Computed values

Formula; Space group; Theory; Shear modulus [GPa]; Young's modulus [GPa]
Ti3P2SI; P3m1; r²SCAN+D4; 37; 91